First-principles data

Formula & Symmetry & Case & Method & Remark & Change in work of separation per Ru solute atom vs. the undoped crystal, without surface relaxation [eV] & Maximum traction under rigid separation (estimated at the r2SCAN peak-traction opening) [GPa] & Relative change in cohesive strength vs. the pure crystal (estimated at the r2SCAN peak-stress separation) [%] \\
\hline
MoSi$_{2}$ & I4/mmm, #139 & cleavage along a (001) plane doped with Ru at Mo sites, C11b structure with 2.44 Ru atoms per nm² (equivalently 1 per 4 2D primitive cells), neutral cell, separation between planes 1.33 Å apart, both cleavage faces terminated by Si & r2SCAN+rVV10 on r2SCAN geometries & not checked against measurements & -0.77 & 35.8 & -1.5 \\